First-principles data

HSE predicts that SnSr2Se3 (C2/c, No. 15) has an electronic permittivity of 7.09, a refractive index of 2.66, a birefringence of 0.292, a reflectance below the gap of 0.206 and an electronic polarisability of 28.4 Å³ per formula unit.